We ran rev-vdW-DF2 on the band of the N-C stretch of CH3 bonded to N (mixed with the N-C stretch of CH2 bonded to C and N; the higher in wavenumber of 2 such; one mode per cell) at the reacting site before the step O-H* + O-Hf(NEtMe)3* → (O)2Hf(NEtMe)2* + HNEtMe (earlier: Hf(NEtMe)4 binds at O-H and loses NEtMe as HNEtMe) on amorphous SiO$_2$ with 4.1 OH/nm² (1.5 nm² cell) (remark: one small patch, and a learned potential made the glass) and found that its average length of the stretching bonds is 1.469 Å.